Ag5CuSn2 (Pmm2), -3% biaxial strain parallel to (100) by revTPSS -> computed band gap 0.0 eV
AlB3N4 (Imm2), at 4 GPa by GFN1-xTB (tight binding) -> computed band gap 0.4 eV
Rb3TaO8 (I-42m), +2.4% uniaxial strain along [100], other dimensions held by AM05 -> computed band gap 3.3 eV
ordered Sn0.25Ge0.25Si0.5O2 (Cmm2), -3% axial strain in the [100] direction by PBE -> computed band gap 2.3 eV